compound	system	functional	remark	IS energy referenced to the separated reactants, neutral site and gas-phase H2 [eV]	transition-state energy relative to the isolated neutral site and gas-phase H2 [eV]	ΔEFS vs. neutral site + H2(g) [eV]
an O vacancy near the interface of amorphous Al2O3 on amorphous SiO2	0.5 Å into the amorphous SiO2 from interface 1, total charge 0, reaction: the O vacancy + H2 → 2 H on its cations	HSE06	one path at one site in one model; not checked against measurements	0.02	2.46	-0.29